{"formula": "cubic Cu", "sg": "Fm-3m, No. 225", "case": "substitutional Mg-Cl pair (both on Cu sites), 108-site supercell, 4.42 Å apart, on lattice sites 4.37 Å apart, sharing 2 host neighbours", "xc": "RPBE on rescaled r²SCAN geometries", "remark": "the same calculation in r2SCAN missed its lab check on indium's pairs in Cu and Ag", "binding energy Eb (positive values indicate an attractive interaction) [eV]": 0.013}